{"compound": "YbCoB5O10", "space_group": "P2_1/c", "method": "r2SCAN+U", "mass density [g cm⁻³]": 4.92, "decomposition energy ΔE_d (compound minus competing phases) [meV atom⁻¹]": 2, "expt.": "YbCoB5O10 (monoclinic, P21/m): density = 4.88 g/cm³ (calculated from X-ray cell, X-ray diffraction)"}
{"compound": "Th3Pd4", "space_group": "R-3", "method": "r2SCAN+rVV10", "mass density [g cm⁻³]": 11.87, "decomposition energy ΔE_d (compound minus competing phases) [meV atom⁻¹]": 9, "cohesive energy [eV per atom]": 6.07, "DOS at E_F [per eV per atom]": 0.69}
{"compound": "Ti(NO3)4", "space_group": "P2_1/c", "method": "r2SCAN+rVV10", "mass density [g cm⁻³]": 2.37, "decomposition energy ΔE_d (compound minus competing phases) [meV atom⁻¹]": -38, "cohesive energy [eV per atom]": 4.24, "expt.": "density = 2.16 g/cm³"}
{"compound": "Zr7SnMo16O64", "space_group": "C2/m", "method": "rev-vdW-DF2", "mass density [g cm⁻³]": 4.02, "decomposition energy ΔE_d (compound minus competing phases) [meV atom⁻¹]": 19}